Simulation summary

compound	symmetry	case	functional	remark	result
10^18 cm⁻³ Na-doped Cu₂O from growth at 1000 °C and anion share 1	-	-	HSE06 with PBEsol spin-orbit and vibrational shifts	-	acceptor level 0.145 eV
(0001) surface of osmium strained by −1.5% and held at 75 °C under a pressure of 100 Pa	-	-	VASP (RPBE)	counted from water less hydrogen	energy of adsorbed O 0.15 eV
double perovskite Ba2ScNbO6	Fm-3m	-	r²SCAN	-	density 6.04 g/cm³; energy above competing phases -88 meV/atom; cohesive energy 6.56 eV/atom
Rb4PbU3O12	Im-3m	-	r²SCAN	-	net magnetic moment 0.00 μB per atom
UAl₃Si	P2/m	-	r²SCAN	-	formation energy -0.17 eV per atom
Cs₃SrSnCl₇	I4mm	-	r2SCAN+rVV10	-	net magnetic moment 0.00 μB per atom
CsInZr₂O₆	C2/m	-	HSE	-	theoretical band gap 5.59 eV
TiSi2O6	C2/c	-	r2SCAN+rVV10	-	density 3.20 g/cm³; energy above competing phases 22 meV/atom; cohesive energy 6.66 eV/atom
(110)-oriented BaPdH₂ surface	P4/mmm	-	r²SCAN	-	work function 3.02 eV
BaTa₂O₃(AsO₄)₂	R3̄c	-	GGA-PBEsol	-	net magnetic moment 0.00 μB per atom
Sm3Cu4Ge4	Immm	-	r²SCAN	-	formation energy -0.68 eV per atom
LaIrSi	P213	(210) surface	r²SCAN	-	work function 3.50 eV
CsSb₂Se₄	P1̄	-	r2SCAN+rVV10	-	density 5.29 g/cm³; energy above competing phases -17 meV/atom; cohesive energy 3.07 eV/atom
LiCe₃N₃Te₂	R3m	-	r2SCAN+rVV10	-	net magnetic moment 0.00 μB per atom
Na₂AlH₅	C2/c	-	r²SCAN	-	net magnetic moment 0.00 μB per atom
(110)-oriented half-Heusler FeTiTe surface	-	NM calculation	r2SCAN+rVV10	-	surface energy 1.89 J/m²
(001)-oriented Sr₃In₂O₅Br₂ surface	I4/mmm	-	HSE06, with the vacuum from r2SCAN+rVV10	-	ionisation energy by HSE06 6.69 eV; electron affinity by HSE06 at the most stable face 3.47 eV
Th₃C₂N	P3̄m1	-	r²SCAN	-	density 10.80 g/cm³; energy above competing phases -5 meV/atom; cohesive energy 7.18 eV/atom; states at Fermi level 0.27 per eV per atom
Al₂TeO₆	Fddd	-	HSE	-	theoretical band gap 4.56 eV
Na₂SnCl₆ (sodium hexachlorostannate)	P3̄1m	-	r2SCAN+rVV10	-	volume 26.3 Å³ per atom
H₂N-Si(O)-S-Si-OH dimer structure (ε = +0.5%)	-	-	VASP (PBE, half hole)	-	N 1s shift 0.32 eV; Si 2p shift of the right atom 1.38 eV
LaTeCl	P4/nmm	(111) surface	band alignment in G0W0 (on r2SCAN's bands)	-	ionisation energy by G0W0 at the most stable face 5.18 eV; electron affinity by G0W0 3.58 eV
LaScSe₃	Pnma	-	r²SCAN	-	net magnetic moment 0.00 μB per atom
PaTc	Pm3̄m	-	GGA-PBE	-	volume 20.3 Å³ per atom